When Zr3Ti2NbN6 (P3m1) is calculated with PBEsol+DMFT, the largest local d moment surviving at long times in the paramagnet is 0.081 Bohr magnetons, the max. instantaneous d moment is 1.604 Bohr magnetons and the m*/m_band is 1.098. We ran PBEsol+DMFT on NbPSiW (#44) and found that its largest local d moment surviving at long times in the paramagnet is 0.051 Bohr magnetons, its max. instantaneous d moment is 1.716 Bohr magnetons and its m*/m_band is 1.036.